Calculated properties

Q: What does PBE give for I<sub>5</sub>Sr<sub>2</sub>Tl [I4cm, #108]?
A: The density is 5.07 g/cm³, the energy above competing phases is 50 meV/atom and the cohesive energy is 2.89 eV/atom.
Experiment gives I5Sr2Tl (P21/c) a density of 5.3 g/cm³ (single crystal, approximate, Eu-doped).

Q: What does r2SCAN+rVV10 give for AlBiSe<sub>3</sub> [Ama2, #40]?
A: The magnetic moment is 0.00 μB/atom.